[revPBE+D3(BJ)] aluminum chloride (AlCl₃) (C2/m, #12), (001) plane strained biaxially by +2%: strain energy = 5.366 meV per atom, ⟨σ∥⟩ (tension positive) = 1.924 GPa
[DFT-PBEsol] lead hafnium niobium oxide (Pb₂HfNbO₆) (P4/mmm, #123), -0.5% uniaxial strain parallel to [001]: strain energy = 0.363 meV per atom, uniaxial stress (tension positive) = -1.425 GPa
[rigid-ion Morse (force field)] magnesium tin oxide (MgSnO₃) (R3c, #161), -3% axial strain along [0001] at fixed cross-section: strain energy = 9.611 meV per atom, uniaxial stress (tension positive) = -9.286 GPa
[SevenNet-0 (machine-learned potential)] Ir-Co compound IrCo₅ (C2/m, #12), +0.5% uniaxial strain parallel to [100]: strain energy = 0.211 meV per atom, uniaxial stress (tension positive) = 1.111 GPa
[DFT-PBE] Ga₂In₂PSb₃ (Amm2, #38), (001) plane strained biaxially by +0.8%: strain energy = 0.831 meV per atom, ⟨σ∥⟩ (tension positive) = 0.517 GPa
[DFT-PBEsol] ordered Ga₀.₇₅Al₀.₂₅P (R3m, #160), [11̄00], [112̄0] shear strain component = +4.5%: strain energy = 7.110 meV per atom, shear stress σs = 2.502 GPa
[MACE-MPA-0 (machine-learned potential)] CN₂Nb₂Ta (P3m1, #156), biaxially strained by +1.5% in the (0001) plane, cell otherwise fixed: strain energy = 11.95 meV per atom, ⟨σ∥⟩ (tension positive) = 10.94 GPa
[rigid-ion Morse (force field)] barium zirconium tin oxide (Ba₂ZrSnO₆) (P4/mmm, #123), (001) plane strained biaxially by -1.2%: strain energy = 4.933 meV per atom, ⟨σ∥⟩ (tension positive) = -4.685 GPa